{"formula": "Pd7Ag5", "sg": "Pmm2", "xc": "LDA", "average DOS within approximately ±0.4 eV of the Fermi level [states/eV per atom]": 0.868}
{"formula": "β-MoGe2", "sg": "I4/mmm", "xc": "rVV10", "average DOS within approximately ±0.4 eV of the Fermi level [states/eV per atom]": 0.252}
{"formula": "Y4SbBi3", "sg": "P2/c", "case": "neutral Bi vacancy (site 1 of 3), 32-atom cell", "xc": "LDA", "remark": "doubtful: the average over energy may be far from the value at the Fermi level itself, and can even change the other way", "average DOS within approximately ±0.4 eV of the Fermi level [states/eV per atom]": 0.279}
{"formula": "PtRuCaSi2", "sg": "I-4m2", "case": "point defect Ga_{Si}, 1 in 10", "xc": "r2SCAN", "average DOS within approximately ±0.4 eV of the Fermi level [states/eV per atom]": 0.336}
{"formula": "Pt7Rh4Ru", "sg": "P-3m1", "case": "point defect Pd_{Rh} (site 1 of 2), 6.25% Pd", "xc": "r2SCAN+SOC", "average DOS within approximately ±0.4 eV of the Fermi level [states/eV per atom]": 1.416}
{"formula": "CrPt7", "sg": "Fm-3m", "case": "Fe substituting for Pt (next to 12 Pt), 14.3% Fe", "xc": "LDA (VWN)", "average DOS within approximately ±0.4 eV of the Fermi level [states/eV per atom]": 1.084, "degree of spin polarisation around EF [%]": 6.63, "net spin magnetic moment per cell [μB]": 7.001, "largest atomic spin magnetic moment [μB]": 3.247}
{"formula": "Ga4Pd6Y", "sg": "P-6m2", "xc": "optB88-vdW", "average DOS within approximately ±0.4 eV of the Fermi level [states/eV per atom]": 0.408}
{"formula": "Hf3TaS2Se6", "sg": "P2/m", "xc": "vdW-DF-C09", "average DOS within approximately ±0.4 eV of the Fermi level [states/eV per atom]": 0.314}
{"formula": "Hg19Rb5", "sg": "I4/m", "xc": "PBEsol", "average DOS within approximately ±0.4 eV of the Fermi level [states/eV per atom]": 0.356}
{"formula": "PtPd2In", "sg": "P4/mmm", "xc": "TM", "average DOS within approximately ±0.4 eV of the Fermi level [states/eV per atom]": 0.776}
{"formula": "Pt4ScMgSi2", "sg": "Amm2", "case": "neutral point defect Sc_{Pt} (site 1 of 2), 24-atom cell", "xc": "PBEsol", "average DOS within approximately ±0.4 eV of the Fermi level [states/eV per atom]": 0.388}
{"formula": "HfCrCN", "sg": "P3m1", "case": "neutral point defect Hf_{Cr} (site 1 of 3), 48-atom cell", "xc": "r2SCAN", "average DOS within approximately ±0.4 eV of the Fermi level [states/eV per atom]": 0.179, "degree of spin polarisation around EF [%]": 25.03, "net spin magnetic moment per cell [μB]": 29.85, "largest atomic spin magnetic moment [μB]": 2.553}
{"formula": "PtRhIr2", "sg": "P4/mmm", "case": "neutral point defect Rh_{Ir}, 32-atom cell", "xc": "HSE06", "average DOS within approximately ±0.4 eV of the Fermi level [states/eV per atom]": 1.015}
{"formula": "spinel Ti2MgO4", "case": "point defect Ni_{Ti}, 25% Ni", "xc": "LDA", "average DOS within approximately ±0.4 eV of the Fermi level [states/eV per atom]": 0.534, "degree of spin polarisation around EF [%]": -25.11, "net spin magnetic moment per cell [μB]": 1.571, "largest atomic spin magnetic moment [μB]": 1.314}
{"formula": "Zn4Sc3La", "sg": "P4/mmm", "case": "point defect Mg_{Sc} (site 2 of 3), 1 in 12", "xc": "r2SCAN", "average DOS within approximately ±0.4 eV of the Fermi level [states/eV per atom]": 0.789}
{"formula": "Al4Cu5Ni", "sg": "Cm", "case": "neutral point defect V_{Cu} (next to 6 Al, 4 Cu and 2 Ni), 30-atom cell", "xc": "TM", "average DOS within approximately ±0.4 eV of the Fermi level [states/eV per atom]": 0.340}